Task: estimate the harmonic transition-state theory on RPBE//rev-vdW-DF2 result for Ir(CH3C(O)CHC(CH2)O)(acac)* → Ir(acac)* + CH3C(O)CHC(CH2)O* on the Ir(100) surface (acac: acetylacetonate) (remark: the barrier may be far too high, as the path may not begin at the reactant's lowest pose).
Answer: log10 kf(200 °C) in s⁻¹ 8.2, log10 kf(300 °C) in s⁻¹ 9.4, log10 kf(400 °C) in s⁻¹ 10.2 and base-10 logarithm of the per-site reverse rate constant in s⁻¹ at 300 °C and unit coverages 9.6

Q: What does harmonic transition-state theory on optB88-vdW//rev-vdW-DF2 give for the reaction HI* → H* + I* on Rh(111) precovered with 11.9 F per nm² (1.01 nm² cell) (remark: the same calculation in rev-vdW-DF2 missed its lab check on clean surfaces' barriers; an adsorbed state may be short-lived; no saddle, as the path falls straight to the products)?
A: The log10 kf(200 °C) in s⁻¹ is 11.0, the log10 kf(300 °C) in s⁻¹ is 11.2 and the log10 kf(400 °C) in s⁻¹ is 11.3.

Q: What does harmonic transition-state theory on RPBE//rev-vdW-DF2 give for the reaction MoCp(CO)2(NO)* + H* → Mo(CO)2(NO)* + CpH* on Mo(321) precovered with 10.8 H per nm² (1.67 nm² cell) (remark: an adsorbed state may be short-lived; the layer rearranges into a higher form than its reference, and a lower one may exist; only an estimate, as no saddle converged; may be too fast, as any rise to the separated fragments isn't counted; further bonds break past the saddle)?
A: The log10 of the forward rate constant in s⁻¹ at 200 °C, per site at unit coverages is -13.1, the log10 of the forward rate constant in s⁻¹ at 300 °C, per site at unit coverages is -8.2 and the log10 of the forward rate constant in s⁻¹ at 400 °C, per site at unit coverages is -4.8.

Q: What does harmonic transition-state theory on RPBE//rev-vdW-DF2 give for (CH3)2NNH2* → CH3N(CH2)NH2* + H* on acac-precovered Ru(0001) (2.5 acac/nm²) (1.59 nm² cell, acac: acetylacetonate) (remark: may be too fast, as any rise to the separated fragments isn't counted)?
A: The log10 kf(200 °C) in s⁻¹ is 6.3, the log10 kf(300 °C) in s⁻¹ is 7.5 and the log10 kf(400 °C) in s⁻¹ is 8.3.